At the PET-OMat-S (machine-learned potential) level, Y2Cr2CSi2 (space group C2/m) shows an E_form of -0.58 eV/atom. At the PET-OMat-S (machine-learned potential) level, GdTe2 (space group P4/nmm) shows a V/N of 30.0 Å^3/atom. According to DFT-r2SCAN, monoclinic La8Pt2Se2TeS3 (space group #12) ((100)-plane biaxial strain: -2.25%, cell clamped out of plane) has a density of states N(E) averaged over approximately EF ± 0.4 eV of 0.599 states/eV per atom, an energy relative to the unstrained structure of 17.50 meV/atom and a ⟨σ∥⟩ (tension positive) of -4.794 GPa. According to SOGGA, tetragonal V2Co4PtGeSi4 (space group #107) (2.5 GPa) has a density of states N(E) averaged over approximately EF ± 0.4 eV of 0.695 states/eV per atom, a spin polarization near the Fermi level of 7.96 % and a largest local spin magnetic moment μ_spin of 0.429 Bohr magnetons. According to DFT-r2SCAN, wurtzite CdO has a calculated direct band gap of 0.161 eV. In experiments on CdO (rocksalt, Fm-3m), the smallest direct gap is 2.3 eV (optical band gap). According to DFT (LDA), cubic HfFeCo4 (space group #216) has a magnetic moment per atom of 1.15 μ_B/atom. According to PET-OMAD-S (machine-learned potential), Cs6RbKAu4P4 (space group Cm) has an E_form of -0.45 eV/atom. At the HSE06@PBE level, cubic LaAlO3 (space group Pm-3m) (+2% biaxial strain in the (001) plane, other dimensions held) shows a calculated band-gap energy of 4.89 eV. Experimentally, unstrained LaAlO3 (amorphous) has a band gap of 5.6 eV.